DFT results

## monoclinic ZnSr2NAs [P21/m]
r²SCAN results
mean atomic volume: 22.7 A^3/atom

## triclinic In2Ni2Na [P-1]
GGA-PBEsol results
mean atomic volume: 19.5 A^3/atom